First-principles data

K3CoSn4 in No. 59; r²SCAN; bulk elastic modulus: 16 GPa
ScTa2Os4IrB2 in No. 127; r²SCAN; bulk elastic modulus: 291 GPa
W4Al in No. 166; r²SCAN; enthalpy of formation: 0.0 eV/atom
Au3Ga in I-4, no spin; r²SCAN; V/N: 18 Å³ per atom
Sc2HfSi in I41; r²SCAN; volumetric mass density: 5.91 g cm⁻³; signed distance to the hull of all other phases (positive above): 54 meV per atom; cohesive energy of the solid: 5.28 eV/atom; DOS(EF): 0.77 per eV per atom
DyMo4Fe8 in No. 139; r²SCAN (remark: 4f moments left out); total magnetic moment per atom: 1.4 Bohr magnetons per atom
Li2CuO2 in No. 71, start: r²SCAN; DFT (r²SCAN); starting DFT (r2SCAN) gap for G0W0: 1.31 eV
La2MgGeO6 in Cc, (221) surface; r²SCAN; E_surf: 1.3 J/m²
YCrNbO7 in No. 14; r²SCAN+rVV10; total magnetic moment per atom: 0.0 Bohr magnetons per atom
Be6In5Al7Si6N24 in P1, (120) surface; r²SCAN; E_surf: 1.8 J/m²
Ge3O5 in No. 14; r²SCAN; volumetric mass density: 5.66 g cm⁻³; signed distance to the hull of all other phases (positive above): 33 meV per atom; cohesive energy of the solid: 4.90 eV/atom
IrO(NO3)2 in No. 63; r²SCAN+rVV10; volumetric mass density: 4.71 g cm⁻³; signed distance to the hull of all other phases (positive above): 85 meV per atom; cohesive energy of the solid: 4.07 eV/atom; DOS(EF): 0.16 per eV per atom
Cu2FeGaRh2O7 in No. 160; r²SCAN+U; volumetric mass density: 6.42 g cm⁻³; signed distance to the hull of all other phases (positive above): 54 meV per atom
Na3AcOs2Si2O12 in No. 201; HSE; V/N: 10 Å³ per atom
Cu2MgO4 in No. 227; r²SCAN+U; V/N: 10 Å³ per atom
Mg4(CN2)N2 in No. 62, (210) face; r²SCAN; E_surf: 1.1 J/m²
MnPdBe in P4/mmm; r²SCAN; shear modulus μ: 76 GPa; Young's modulus of elasticity: 192 GPa
SmBe2ScS5 in No. 8; r²SCAN+rVV10; enthalpy of formation: -1.8 eV/atom
NiPd2F6 in No. 136; r²SCAN+U; maximum altermagnetic spin splitting: 0.22 eV; mean altermagnetic band splitting: 0.038 eV; stabilization energy of the best altermagnetic state over the best non-altermagnetic state: 6.6 meV per magnetic atom
LaGaTcO5 in Pbam; r²SCAN; enthalpy of formation: -2.5 eV/atom
Ba3CaGeN4 in Cc; r²SCAN; volumetric mass density: 5.14 g cm⁻³; signed distance to the hull of all other phases (positive above): -9 meV per atom; cohesive energy of the solid: 4.26 eV/atom
ScGeF7 in No. 4; r²SCAN+rVV10; enthalpy of formation: -3.4 eV/atom
Sc3Ge2 in No. 51; r²SCAN; calculated energy band gap: 0.0 eV
SnGe5Si in Cc; r²SCAN; enthalpy of formation: 0.0 eV/atom